DFT results

At the GGA-PBEsol level, silicon-site germanium (GeSi) in HfSiW (space group Pnma, #62) (substituted fraction x = 1/8) shows a density of states within about 0.4 eV of the Fermi energy of 0.398 states/eV per atom.
According to HSE, a neutral Ru-on-Hf antisite in HfRuRhIn (space group F-43m) (32-atom cell) (remark: doubtful: the average over energy may be far from the value at the Fermi level itself, and can even change the other way) has a density of states within about 0.4 eV of the Fermi energy of 0.157 states/eV per atom.
According to LDA, Zr4Zn2S (space group C2/m) has a density of states within about 0.2 eV of the Fermi energy of 0.927 states/eV per atom.
At the r²SCAN level, magnesium-site rhenium (ReMg) in C2Mg (space group P42/mnm, #136) (substituted fraction x = 1/16) (remark: doubtful: two programs disagree under PBEsol) shows a maximum spin magnetic moment on a single atom of 0.535 μB.